DFT results

Formula, Symmetry, Case, Method, Remark, Result, observed
InGeTe, R-3m, "temperature: 300, grain: 1", Boltzmann equation in r²SCAN+rVV10, without scattering by electrons, "lattice thermal conductivity (κxx + κyy + κzz)/3 at room temperature (r2SCAN, BTE) 9.52 W m⁻¹ K⁻¹; κL,max/κL,min at room temperature (r2SCAN, BTE) 7.87; average lattice thermal conductivity at room temperature for a grain size of 1 nm (BTE, r2SCAN) 0.335 W m⁻¹ K⁻¹", -
CuZnBeInSe4, I-4, "temperature: 300, grain: 20", Boltzmann equation in r²SCAN+rVV10, -, "lattice thermal conductivity (κxx + κyy + κzz)/3 at room temperature (r2SCAN, BTE) 8.08 W m⁻¹ K⁻¹; r2SCAN BTE phonon thermal conductivity κph in the direction of poorest heat conduction at room temperature 7.45 W m⁻¹ K⁻¹; κL,max/κL,min at room temperature (r2SCAN, BTE) 1.13; ⟨Γ/ω⟩ (phonon BTE, r2SCAN, 300 K) 1.06 %; r2SCAN BTE coherent share of κ_lat at room temperature 1.12 %; mean phonon thermal conductivity κph at room temperature and 20 nm grain size calculated using r2SCAN with van der Waals corrections 1.83 W m⁻¹ K⁻¹", -
CuCd2AlS4, I-4, temperature: 300, Boltzmann equation in r²SCAN, -, "lattice thermal conductivity (κxx + κyy + κzz)/3 at room temperature (r2SCAN, BTE) 5.42 W m⁻¹ K⁻¹; r2SCAN BTE phonon thermal conductivity κph in the direction of poorest heat conduction at room temperature 4.93 W m⁻¹ K⁻¹; κL,max/κL,min at room temperature (r2SCAN, BTE) 1.15; ⟨Γ/ω⟩ (phonon BTE, r2SCAN, 300 K) 2.81 %; r2SCAN BTE coherent share of κ_lat at room temperature 1.89 %", -
Mg3MnTe4, P-3m1, "temperature: 300, grain: 50", Boltzmann equation in r²SCAN, without scattering by spins, "lattice thermal conductivity (κxx + κyy + κzz)/3 at room temperature (r2SCAN, BTE) 1.60 W m⁻¹ K⁻¹; r2SCAN BTE phonon thermal conductivity κph in the direction of poorest heat conduction at room temperature 1.40 W m⁻¹ K⁻¹; κL,max/κL,min at room temperature (r2SCAN, BTE) 1.42; average lattice thermal conductivity at room temperature for a grain size of 50 nm (r2SCAN) 1.2 W m⁻¹ K⁻¹", -
Mg4VO5, C2/m, temperature: 300, Boltzmann equation in r²SCAN, without scattering by spins, "lattice thermal conductivity (κxx + κyy + κzz)/3 at room temperature (r2SCAN, BTE) 27.11 W m⁻¹ K⁻¹; minimum over directions of the r2SCAN lattice thermal conductivity (LTC) at room temperature 20.93 W m⁻¹ K⁻¹; κL,max/κL,min (r2SCAN, 300 K) 1.52", -
Sc2OSe2, Pnma, temperature: 300, Boltzmann equation in r²SCAN, -, "lattice thermal conductivity (κxx + κyy + κzz)/3 at room temperature (r2SCAN, BTE) 3.58 W m⁻¹ K⁻¹; minimum over directions of the r2SCAN lattice thermal conductivity (LTC) at room temperature 1.85 W m⁻¹ K⁻¹; κL,max/κL,min at room temperature (r2SCAN, BTE) 3.35; ⟨Γ/ω⟩ (phonon BTE, r2SCAN, 300 K) 1.92 %; r2SCAN BTE coherent share of κ_lat at room temperature 7.36 %", -
Ac2Ga2Te, R-3m, -, Boltzmann equation in r²SCAN+D4, "without scattering by electrons; metallic, and in good metals electrons carry most of the heat; the lattice part leaves out scattering by electrons, so may be too high", "lattice thermal conductivity (κxx + κyy + κzz)/3 at room temperature (r2SCAN, BTE) 5.98 W m⁻¹ K⁻¹; r2SCAN BTE phonon thermal conductivity κph in the direction of poorest heat conduction at room temperature 5.87 W m⁻¹ K⁻¹; κL,max/κL,min at room temperature (r2SCAN, BTE) 1.03", -
AgCoF6, P-1, temperature: 300, Boltzmann equation in r²SCAN, without scattering by spins, "lattice thermal conductivity (κxx + κyy + κzz)/3 at room temperature (r2SCAN, BTE) 4.01 W m⁻¹ K⁻¹; minimum over directions of the r2SCAN lattice thermal conductivity (LTC) at room temperature 2.41 W m⁻¹ K⁻¹; κL,max/κL,min (r2SCAN, 300 K) 2.26", -
InAlO3, R-3, "temperature: 300, grain: 20", Boltzmann equation in r²SCAN, -, "lattice thermal conductivity (κxx + κyy + κzz)/3 at room temperature (r2SCAN, BTE) 13.34 W m⁻¹ K⁻¹; r2SCAN BTE phonon thermal conductivity κph in the direction of poorest heat conduction at room temperature 12.77 W m⁻¹ K⁻¹; κL,max/κL,min at room temperature (r2SCAN, BTE) 1.13; ⟨Γ/ω⟩ (phonon BTE, r2SCAN, 300 K) 1.39 %; r2SCAN BTE coherent share of κ_lat at room temperature 2.63 %; average lattice thermal conductivity at room temperature for a grain size of 20 nm (r2SCAN) 4.16 W m⁻¹ K⁻¹", -
AgCu2AsTe4, I-4, temperature: 300, Boltzmann equation in r²SCAN+rVV10, "without scattering by electrons; metallic, and in good metals electrons carry most of the heat; the lattice part leaves out scattering by electrons, so may be too high", "lattice thermal conductivity (κxx + κyy + κzz)/3 at room temperature (r2SCAN, BTE) 2.10 W m⁻¹ K⁻¹; κ_lat along the lowest-conductivity axis (T = 300 K, r2SCAN+rVV10) 1.88 W m⁻¹ K⁻¹; r2SCAN+rVV10 anisotropy ratio (max/min) of the lattice thermal conductivity at room temperature 1.18", -
Al2BiSb, I-42d, "temperature: 300, grain: 50", Boltzmann equation in r²SCAN+rVV10, -, "lattice thermal conductivity (κxx + κyy + κzz)/3 at room temperature (r2SCAN, BTE) 18.29 W m⁻¹ K⁻¹; r2SCAN BTE phonon thermal conductivity κph in the direction of poorest heat conduction at room temperature 16.94 W m⁻¹ K⁻¹; κL,max/κL,min at room temperature (r2SCAN, BTE) 1.12; ⟨Γ/ω⟩ (phonon BTE, r2SCAN, 300 K) 0.27 %; r2SCAN BTE coherent share of κ_lat at room temperature 0.51 %; average lattice thermal conductivity at room temperature for a grain size of 50 nm (BTE, r2SCAN) 4.47 W m⁻¹ K⁻¹", -
ZnInAsTe, I2_12_12_1, temperature: 300, Boltzmann equation in r²SCAN, -, "lattice thermal conductivity (κxx + κyy + κzz)/3 at room temperature (r2SCAN, BTE) 7.41 W m⁻¹ K⁻¹; r2SCAN BTE phonon thermal conductivity κph in the direction of poorest heat conduction at room temperature 6.38 W m⁻¹ K⁻¹; κL,max/κL,min at room temperature (r2SCAN, BTE) 1.24; mean phonon Γ/ω (r2SCAN, 300 K) 1.4 %; wave-like tunneling fraction of the lattice thermal conductivity at room temperature calculated with r2SCAN 1.10 %", -
BaGa2Se4, P1, temperature: 300, Boltzmann equation in r²SCAN, -, "lattice thermal conductivity (κxx + κyy + κzz)/3 at room temperature (r2SCAN, BTE) 1.26 W m⁻¹ K⁻¹; minimum over directions of the r2SCAN lattice thermal conductivity (LTC) at room temperature 0.73 W m⁻¹ K⁻¹; κL,max/κL,min (r2SCAN, 300 K) 2.23; mean phonon Γ/ω (r2SCAN, 300 K) 1.8 %; r2SCAN BTE coherent share of κ_lat at room temperature 8.69 %", -
orthorhombic MgSiN2, Pna21, temperature: 300, Boltzmann equation in r²SCAN, -, "lattice thermal conductivity (κxx + κyy + κzz)/3 at room temperature (r2SCAN, BTE) 58.09 W m⁻¹ K⁻¹; r2SCAN BTE phonon thermal conductivity κph in the direction of poorest heat conduction at room temperature 54.13 W m⁻¹ K⁻¹; κL,max/κL,min at room temperature (r2SCAN, BTE) 1.13; ⟨Γ/ω⟩ (phonon BTE, r2SCAN, 300 K) 0.40 %; r2SCAN BTE coherent share of κ_lat at room temperature 1.00 %", "thermal conductivity = 23 W/(m K) (ceramic, 300 K)"
cadmium hafnate, R-3, temperature: 300, Boltzmann equation in r²SCAN, -, "lattice thermal conductivity (κxx + κyy + κzz)/3 at room temperature (r2SCAN, BTE) 6.99 W m⁻¹ K⁻¹; minimum over directions of the r2SCAN lattice thermal conductivity (LTC) at room temperature 5.93 W m⁻¹ K⁻¹; κL,max/κL,min (r2SCAN, 300 K) 1.27; mean phonon Γ/ω (r2SCAN, 300 K) 2.3 %; r2SCAN BTE coherent share of κ_lat at room temperature 3.94 %", -
MgAl2GeN4, Pmn2_1, temperature: 300, Boltzmann equation in r²SCAN, -, "lattice thermal conductivity (κxx + κyy + κzz)/3 at room temperature (r2SCAN, BTE) 89.84 W m⁻¹ K⁻¹; r2SCAN BTE phonon thermal conductivity κph in the direction of poorest heat conduction at room temperature 84.60 W m⁻¹ K⁻¹; κL,max/κL,min at room temperature (r2SCAN, BTE) 1.09; mean phonon Γ/ω (r2SCAN, 300 K) 0.3 %; wave-like tunneling fraction of the lattice thermal conductivity at room temperature calculated with r2SCAN 0.25 %", -